Computed values

Sb<sub>2</sub>O<sub>2</sub>S (space group P2<sub>1</sub>/m, No. 11) | DFT-LDA | effective mass of electrons: 0.43 m₀
Ti<sub>5</sub>WZn<sub>2</sub> (space group I4/mmm, No. 139) | GGA-PBEsol | computed band gap E<sub>g</sub>: 0.00 eV
ScAuAg (space group I4mm, No. 107) | GGA-PBEsol | atomic volume: 17.9 Å³/atom
As<sub>3</sub>GaN<sub>4</sub> (space group P3m1, No. 156) | r2SCAN meta-GGA (remark: without LO-TO splitting) | highest-frequency Γ mode without LO–TO splitting: 604 1/cm
Sr<sub>2</sub>PdPt (space group R3m, No. 160), on the lattice of Sr2PdCu | HSE06 hybrid DFT | softest optical mode frequency at q = 0 (negative if unstable): 75.32 1/cm
Ir4PdAuZn6 (space group I4/mmm), +2% uniaxial strain along [001], other dimensions held | GGA-PBEsol (remark: without LO-TO splitting) | highest-frequency Γ mode without LO–TO splitting: 231 1/cm
YRe<sub>2</sub>Ga<sub>2</sub>C (space group P4/mmm, No. 123) | GGA-PBEsol | atomic volume: 15.4 Å³/atom
FeNi<sub>2</sub>Te<sub>4</sub> (space group C2/m, No. 12), +1% biaxial strain in the (001) plane | PBEsol+DMFT | largest persistent d-electron local moment in the paramagnet: 0.792 μ_B | largest instantaneous d-electron local moment: 1.853 μ_B | mass enhancement m*/m: 1.571